Calculated properties

| Compound | System | Theory | Remark | Result |
|---|---|---|---|---|
| H-terminated Ge(111) with one H per top-layer Ge atom | etch step (*Ge)GeF3 + F(g) → *Ge• + GeF4(g) (F• breaking the last Ge-Ge back bond), 1.25 nm² cell | rev-vdW-DF2//r2SCAN+rVV10 | not checked against measurements | E_rxn at the best site found, isolated reactants to isolated products -2.51 eV |
| the reaction SiH2I2* → SiH2I* + I* on Si-terminated tetragonal MoSi2(112) precovered with 3.6 (Cp) per nm² | 1.65 nm² cell | r2SCAN+rVV10//rev-vdW-DF2 | not checked against measurements; the layer rearranges into a higher form than its reference, and a lower one may exist; the search may have missed a lower arrangement of the layer | reaction energy for separately adsorbed reactants and products 0.01 eV |
| amorphous InGaZnO4 | reaction Ga-O + HCl → Ga-Cl + H-O of one molecule with one Ga-O bond, at one 1.92 Å bond picked as typical, with the attacked Ga bonded to 5 O, and the leaving O to 1 Ga, 2 Zn and 1 In at angles of 102°, 105° and 109° to the bond | rev-vdW-DF2 on r2SCAN+rVV10 geometries | the same calculation in r2SCAN+rVV10 missed its lab check on reaction energies; a learned potential made the glass; other bonds change too; the search is unsure in glasses with a metal; the molecule falls apart with no barrier; the attacked bond doesn't fully break; includes a lasting rearrangement of the glass | reaction energy relative to the gas-phase molecule and the pristine glass (negative = exothermic) 1.34 eV |
| Mo(cyclo[CCHCHCHCH])* → Mo* + cyclo[CCHCHCHCH]* on Si-terminated Mo5Si3(110) | - | r2SCAN+rVV10//rev-vdW-DF2 | this method puts whole depositions too far uphill | reaction energy for separately adsorbed reactants and products 1.70 eV |
| MgF2(110) | ligand transfer F* + SOCl2 → Cl* + SOFCl, which hands Cl to a top Mg atom (originally bonded to 5 F), 1.58 nm² cell | ωB97M-V//r2SCAN+rVV10 | not checked against measurements; the product has a lower form | ΔE_rxn (separated reactants → separated products) 0.96 eV; desorption energy (E_des) of the gas-phase product 1.10 eV |
| the reaction AlCl2I* → AlCl2* + I* on Al-terminated D023-ZrAl3(110) | - | optB88-vdW//rev-vdW-DF2 | this method puts whole depositions too far uphill | reaction energy for separately adsorbed reactants and products -0.12 eV |
| NH3(ads) → NH2(ads) + H(ads) on Mo(110) at an I precoverage of 6.2 nm⁻² | 1.12 nm² cell | RPBE//rev-vdW-DF2 | not checked against measurements | reaction energy for separately adsorbed reactants and products -0.41 eV |
| clean Ru(0001) | reaction Ru(EtCp)2 → Ru(EtCp)* + EtCp* (dissociative adsorption), 1.01 nm² cell | rev-vdW-DF2//r2SCAN+rVV10 | not checked against measurements | energy change on going from the separated reactants to the product -3.22 eV; reaction energy relative to the separated reactants, product at the best site found -3.42 eV |
| W(CO)5* dissociation into W(CO)4* and CO* on W(110) | - | r2SCAN+rVV10//rev-vdW-DF2 | this method puts whole depositions too far uphill; a ligand is bound by another atom than usual | reaction energy for separately adsorbed reactants and products -0.75 eV |
| formation of surface-bound ethylcyclopentadienyl and SiH2 from adsorbed cyclo[C(CH2CH3)(SiH2)CHCHCHCH] on the mixed Co–Si termination of CoSi2(110) | - | optB88-vdW//rev-vdW-DF2 | not checked against measurements | reaction energy for separately adsorbed reactants and products 0.21 eV |
| surface reaction CH2CCHCHCHCCH_ads → CHCCHCHCHCCH_ads + H_ads on single-crystal Rh(100) | - | r2SCAN+rVV10//rev-vdW-DF2 | not checked against measurements | reaction energy for separately adsorbed reactants and products -0.47 eV |
| CNH2* → NH2* + C* on Si/Ti-terminated Ti5Si3(0001) | - | RPBE//rev-vdW-DF2 | not checked against measurements; the program warned about an electronic state; an adsorbed atom has sunk below the surface | reaction energy for separately adsorbed reactants and products -2.84 eV |
| clean bixbyite Y2O3(111) | ligand transfer O* + MoF6 → O-MoF5* + F*, which hands F to a top Y atom (originally bonded to 5 O), 1.94 nm² cell | r2SCAN+rVV10 | not checked against measurements; its electronic state is in doubt | energy change from the separated reactants to the product -3.24 eV |
| surface dissociation step CH2NH* + * → CHNH* + H* on Al/Ru-terminated RuAl(110) | - | RPBE//rev-vdW-DF2 | not checked against measurements | reaction energy for separately adsorbed reactants and products -0.50 eV |
| AlH2* + NiCl2* → AlH2Cl* + NiCl* on Ni2Al3(10-11) (Al termination) | - | rev-vdW-DF2 | this method puts whole depositions too far uphill | reaction energy for separately adsorbed reactants and products -0.13 eV |
| surface reaction Hf(NH3)Br4_ads → HfBr4_ads + NH3_ads at the Hf/N-terminated (100) surface of HfN | - | r2SCAN+rVV10//rev-vdW-DF2 | this method puts whole depositions too far uphill | reaction energy for separately adsorbed reactants and products 0.06 eV |
| CHCCHCHCO* dissociation into CHCHCCH* and CO* on Ir(100) | - | optB88-vdW//rev-vdW-DF2 | not checked against measurements | reaction energy for separately adsorbed reactants and products -0.89 eV |
| reaction cyclo[C(CH3)(NCH3)N(CH3)SiH2]* → SiH2N(C(CH3)(NCH3))(CH3)* on Ni/Si-terminated NiSi(010) (axes b < a < c) | - | optB88-vdW//rev-vdW-DF2 | not checked against measurements; a bond is so stretched that an adsorbate may be little more than its pieces | reaction energy for separately adsorbed reactants and products -0.96 eV |
| TaCl* → Ta* + Cl* on Al3Ta(110), Al termination, I precoverage 2.9 nm⁻² | 1.4 nm² cell | optB88-vdW//rev-vdW-DF2 | this method puts whole depositions too far uphill; an adsorbed state may be short-lived | reaction energy for separately adsorbed reactants and products 0.11 eV |
| amorphous SiO2 with 4.1 OH per nm² | reaction O-H* + O-Ge(OH)3* → (O)2Ge(OH)2* + H2O (condensation; following O-H* + GeCl4 → O-GeCl3* + HCl and then O-GeCl3* + H2O → O-GeCl2(OH)* + HCl and then O-GeCl2(OH)* + H2O → O-GeCl(OH)2* + HCl and then O-GeCl(OH)2* + H2O → O-Ge(OH)3* + HCl; the grafted Ge is bonded to one O of the surface), 1.45 nm² cell | r2SCAN+rVV10 | not checked against measurements; one patch of a glass that a learned potential made | energy of the separated products relative to the initial state 0.34 eV |
| elementary step *AlF + *H → *Al + *HF over Pt(111) | - | optB88-vdW//rev-vdW-DF2 | this method puts whole depositions too far uphill | reaction energy for separately adsorbed reactants and products 2.33 eV |
| reaction Ti(N(CH3)2)2Cl* → Ti(N(CH3)2)Cl* + N(CH3)2* on N/Ti-terminated TiN(100) | - | r2SCAN+rVV10//rev-vdW-DF2 | this method puts whole depositions too far uphill | reaction energy for separately adsorbed reactants and products 0.83 eV |
| the reaction H2* → 2 H* on Ru/Si-terminated CsCl-type RuSi(110) precovered with 14.4 Si per nm² | 0.97 nm² cell | rev-vdW-DF2 | not checked against measurements; the surface itself rearranges | reaction energy for separately adsorbed reactants and products -0.43 eV |
| amorphous Si2N2O with 1.7 NH2, 3.4 OH and 3.4 NH per nm² | etch step (*N)(*O)2Si(NH2) + HCl(g) → (*N)(*O)SiCl(NH2) + *OH (HCl breaking the Si-O back bond), at the Si that starts bonded to O at 1.63, O at 1.64, N at 1.71 and N at 1.72 Å, whose 1.63 Å bond breaks, 1.18 nm² cell | RPBE//r2SCAN+rVV10 | not checked against measurements; its edge-sharing tetrahedra may be unusually reactive; one patch of a glass that a learned potential made; one site of one small amorphous model; the surface is metastable, as it has a lower form | E_rxn (product minus isolated reactants) 0.69 eV |
| Ta(CH3O)4N* dissociation into Ta(CH3O)4* and N* on the N-terminated ε-TaN(10-11) surface | - | optB88-vdW//rev-vdW-DF2 | this method puts whole depositions too far uphill | reaction energy for separately adsorbed reactants and products -0.19 eV |
| hydroxylated α-Al2O3(0001) slab carrying 15.3 bridging OH groups per square nanometre | reaction O-H* + (O)2SiH(NMe2)* → (O)3SiH* + HNMe2 (later ligand exchange; following O-H* + SiH(NMe2)3 → O-SiH(NMe2)2* + HNMe2 and then O-H* + O-SiH(NMe2)2* → (O)2SiH(NMe2)* + HNMe2; the grafted Si is bonded to two O of the surface), 1.37 nm² cell | RPBE//r2SCAN+rVV10 | not checked against measurements; the by-product is still bonded | energy change to the adsorbed products, before desorption -0.06 eV; desorption energy E_des of the gaseous product -0.30 eV |
| AlN (10-10) surface, otherwise clean | reaction Ga(CH3)2* + H* → GaCH3* + CH4(g) (elimination from an adsorbed fragment; the group's CH3 leaves with the other site's H) at two bonded surface atoms (Al-H and N-Ga(CH3)2), 1.23 nm² cell | rev-vdW-DF2//r2SCAN+rVV10 | not checked against measurements; the surface rearranged as it relaxed | E_rxn to fully separated products 0.71 eV; energy of reaction to the adsorbed products (desorption not included) 0.42 eV; E_des of the gaseous product 0.29 eV |
| La2O3 in non-crystalline form | reaction La-O + NH3 → La-NH2 + H-O of one molecule with one La-O bond, at one 2.55 Å bond picked for a low transition state, with the attacked La bonded to 6 O, and the leaving O to 4 La at angles of 89°, 94° and 122° to the bond | r2SCAN on r2SCAN+rVV10 geometries | the same calculation in r2SCAN+rVV10 missed its lab check on reaction energies; a learned potential made the glass; other bonds change too; the search is unsure in glasses with a metal; the attacked bond doesn't fully break | reaction energy relative to the gas-phase molecule and the pristine glass (negative = exothermic) -0.03 eV |
| borophosphosilicate glass (BPSG) with 3 B and 2 P atoms per 14 Si atoms (Si28B6P4O75 cell) | reaction P=O + H2 → P(H)-OH of one molecule with one P=O bond, at one 1.46 Å bond picked for a low transition state, with the attacked P bonded to O at 1.46, O at 1.56, O at 1.57 and O at 1.58 Å, and the double bond's O to 1 P | rev-vdW-DF2 on r2SCAN+rVV10 geometries | the same calculation in r2SCAN+rVV10 missed its lab check on reaction energies; the glass is a bond-switching model | reaction energy relative to the gas-phase molecule and the pristine glass (negative = exothermic) 0.42 eV |
| TiO2 in non-crystalline form | reaction Ti-O + HBr → Ti-Br + H-O of one molecule with one Ti-O bond, at one 1.74 Å bond picked as typical, with the attacked Ti bonded to 6 O, and the leaving O to 2 Ti at an angle of 165° to the bond | PBE0-D3(BJ) on r2SCAN+rVV10 geometries | the same calculation in r2SCAN+rVV10 missed its lab check on reaction energies; a learned potential made the glass; other bonds change too; the search is unsure in glasses with a metal; the molecule splits at another bond first; the attacked bond doesn't fully break | reaction energy relative to the gas-phase molecule and the pristine glass (negative = exothermic) 1.44 eV |
| decomposition CH2NH2* → CH2* + NH2* on CuAl(001) in its η2 phase (Al/Cu-terminated, axes b < c < a) | - | rev-vdW-DF2 | not checked against measurements | reaction energy for separately adsorbed reactants and products -0.39 eV |
| the reaction Hf(CH3O)(MeCp)(CH3)* → Hf(CH3O)(CH3)* + (MeCp)* on Si-terminated HfSi(210) (axes b < c < a) | - | r2SCAN+rVV10//rev-vdW-DF2 | this method puts whole depositions too far uphill | reaction energy for separately adsorbed reactants and products 1.24 eV |